r2SCAN meta-GGA predicts that Ga2GeS (I-42d) has an a of 5.583 Å, a c of 11.33 Å, a mass per unit volume of 4.592 g/cm^3, a mean nearest-neighbor separation of 2.420 Å and a shortest interatomic distance d_min of 2.410 Å.
GGA-PBEsol predicts that the (001) facet of ordered Sn0.5Ge0.5O2 (C2/m) (slab thickness = 22.3 Å) has a surface formation energy of 0.56 J/m².